a-InGaZnO4 at a low density of 5.53 g/cm³, O atom (bonded to 3 In and 1 Zn; 3.63 Å from the defect) at interstitial H (charge +1; as a hydroxyl; nearest metals Zn at 2.5 Å, In at 2.6 Å, In at 2.6 Å, In at 2.7 Å and Ga at 2.9 Å) / r²SCAN (remark: such values missed their lab check; a learned potential made the glass) / nuclear quadrupole coupling constant C_Q of ¹⁷O: -2.91 MHz / EFG tensor asymmetry: 0.52